Simulation summary

formula	symmetry	system	method	remark	result
Ga2STe2	Imm2	+1.5% biaxial strain in the (100) plane, other dimensions held	PET-OMAD-S+D3(BJ) (machine-learned potential)	-	energy relative to the unstrained cell 3.295 meV/atom; mean in-plane stress, positive in tension 1.300 GPa
hcp Ru	-	(0001) biaxial strain, ε = -1.6%	HSE06	doubtful	energy relative to the unstrained cell 19.02 meV/atom
L12 TiPd$_3$	-	(111) biaxial strain, ε$_∥$ = +2.4%, ε$_⊥$ = 0	HSE06	-	energy relative to the unstrained cell 23.00 meV/atom; mean in-plane stress, positive in tension 9.727 GPa
Ti$_4$Mn$_3$Fe	#123	(100) biaxial strain, ε = +1%	PET-OMat-S (machine-learned potential)	-	energy relative to the unstrained cell 2.498 meV/atom; mean in-plane stress, positive in tension 2.975 GPa
BaPbTi2O6	Amm2	+1.6% uniaxial strain along [010]	r²SCAN	-	energy relative to the unstrained cell 1.849 meV/atom; uniaxial stress, positive in tension 3.248 GPa
Ag$_6$GeSO$_8$	#141	(001) biaxial strain, ε = -1%	r²SCAN	-	energy relative to the unstrained cell 0.814 meV/atom; mean in-plane stress, positive in tension -0.767 GPa
HgZn$_3$S$_3$Te	#160	(0001) biaxial strain, ε = +0.8%	N12	-	energy relative to the unstrained cell 0.719 meV/atom; mean in-plane stress, positive in tension 0.851 GPa
L12 UAl$_3$	-	+2.25% [001] uniaxial strain	SevenNet-0 (machine-learned potential)	not the ground state	energy relative to the unstrained cell 2.370 meV/atom; uniaxial stress, positive in tension 1.767 GPa
Hg$_3$S$_2$Se	#186	(0001) biaxial strain, ε$_∥$ = +3%, ε$_⊥$ = 0	PET-OMat-S+D3(BJ) (machine-learned potential)	-	energy relative to the unstrained cell 16.44 meV/atom; mean in-plane stress, positive in tension 3.023 GPa
Na$_2$Ta$_2$Se$_3$S	#156	(0001) biaxial strain, ε = -2%	SevenNet-l3i5 (machine-learned potential)	-	energy relative to the unstrained cell 8.657 meV/atom; mean in-plane stress, positive in tension -3.513 GPa
MgPb3S3Se	R3m	+4.5% biaxial strain in the (0001) plane	AM05	-	energy relative to the unstrained cell 24.32 meV/atom; mean in-plane stress, positive in tension 3.460 GPa
Cr2B	Fddd	+4.5% uniaxial strain along [100]	GGA-PBEsol	-	energy relative to the unstrained cell 27.14 meV/atom; uniaxial stress, positive in tension 20.65 GPa